Calculated properties

N8 P4 Pb1 Sn1 (Pc), Si_{P} / the study of a defect in DD-RSH-CAM (with r2SCAN+rVV10's lattice and size correction) / defect acceptor ionization energy E_A − E_V from DD-RSH-CAM: 0.50 eV / deepest defect level from the nearest band edge (DD-RSH-CAM): 0.50 eV
P4S3 (phosphorus sesquisulfide) (Pnma), H_{i} / the study of a defect in DD-RSH-CAM (with r2SCAN+rVV10's lattice and size correction) / defect acceptor ionization energy E_A − E_V from DD-RSH-CAM: 2.35 eV / deepest defect level from the nearest band edge (DD-RSH-CAM): 1.73 eV / depth of the hydrogen interstitial donor level below the conduction band edge, from DD-RSH-CAM: 1.73 eV / E_f(H_i⁺) at the VBM (DD-RSH-CAM, relative to H2 gas): -0.29 eV
ordered MgTe0.75Se0.25 (P-4m2), H_{i} / the study of a defect in DD-RSH-CAM (with r2SCAN+rVV10's lattice and size correction) / defect acceptor ionization energy E_A − E_V from DD-RSH-CAM: 1.86 eV / deepest defect level from the nearest band edge (DD-RSH-CAM): 1.86 eV / depth of the hydrogen interstitial donor level below the conduction band edge, from DD-RSH-CAM: 1.89 eV / E_f(H_i⁺) at the VBM (DD-RSH-CAM, relative to H2 gas): 0.01 eV
Ag2CdSiSe2S2 (C2), interstitial H / the study of a defect in DD-RSH-CAM (with r2SCAN's lattice and size correction) / defect acceptor ionization energy E_A − E_V from DD-RSH-CAM: 1.69 eV / deepest defect level from the nearest band edge (DD-RSH-CAM): 0.49 eV / depth of the hydrogen interstitial donor level below the conduction band edge, from DD-RSH-CAM: 0.49 eV / E_f(H_i⁺) at the VBM (DD-RSH-CAM, relative to H2 gas): 0.20 eV
AlN (aluminum nitride), v_{N} / the study of a defect in DD-RSH-CAM (with r2SCAN's lattice and size correction) / defect acceptor ionization energy E_A − E_V from DD-RSH-CAM: 5.45 eV / deepest defect level from the nearest band edge (DD-RSH-CAM): 1.59 eV / DD-RSH-CAM depth of the anion-vacancy donor level below the CBM: 1.56 eV
F3 Ga1 In5 O9 Tl1 (P1), v_{F} / the study of a defect in DD-RSH-CAM (with r2SCAN+rVV10's lattice and size correction) / defect acceptor ionization energy E_A − E_V from DD-RSH-CAM: 3.65 eV / depth of the deepest F vacancy level from the nearest band edge (DD-RSH-CAM): 0.16 eV / DD-RSH-CAM donor ionization energy: 0.16 eV
Li2 O7 Sn3 (P-1), H_{i} / the study of a defect in DD-RSH-CAM (with r2SCAN+rVV10's lattice and size correction) / defect acceptor ionization energy E_A − E_V from DD-RSH-CAM: 5.93 eV / E_f(H_i⁺) at the VBM (DD-RSH-CAM, relative to H2 gas): -4.26 eV
Au1 In1 S4 Zn2 (R-3m), v_{S} / the study of a defect in DD-RSH-CAM (with r2SCAN's lattice and size correction) / defect acceptor ionization energy E_A − E_V from DD-RSH-CAM: 3.21 eV
Li3 Nd1 O1 Se1 Te1 (P4/nmm), N_{O} / the study of a defect in DD-RSH-CAM (on r2SCAN+rVV10's structures) (remark: 4f levels left out) / defect acceptor ionization energy E_A − E_V from DD-RSH-CAM: 0.31 eV / deepest defect level from the nearest band edge (DD-RSH-CAM): 0.31 eV
Ag1 Cl4 Sc1 (Cmmm), Mg_{Sc} / the study of a defect in DD-RSH-CAM (in r2SCAN's lattice) / defect acceptor ionization energy E_A − E_V from DD-RSH-CAM: 1.04 eV / deepest defect level from the nearest band edge (DD-RSH-CAM): 1.04 eV
thoreaulite (SnTa2O6), Zr_{Ta} / the study of a defect in DD-RSH-CAM (with r2SCAN's lattice and size correction) / defect acceptor ionization energy E_A − E_V from DD-RSH-CAM: 0.65 eV / deepest defect level from the nearest band edge (DD-RSH-CAM): 0.65 eV